RuB2-type osmium diboride, biaxially strained by -2% in the (001) plane by r2SCAN meta-GGA => longest Os–neighbour distance in the first coordination sphere 2.302 Å, (001) out-of-plane strain 0.801 %